Crystal; Space group; Case; Method; Result
In4La; Cmmm, No. 65; -; r2SCAN+rVV10; "density 7.52 g/cm³; energy above competing phases 21 meV/atom; cohesive energy 3.43 eV/atom; states at Fermi level 0.41 per eV per atom"
Cd5OS4; I-4m2, No. 119; bismuth incorporated on the sulfur sublattice; r2SCAN, against HSE06's band edges; "peak of the defect's emission 1.16 eV; defect's classical barrier to capture 0.81 eV"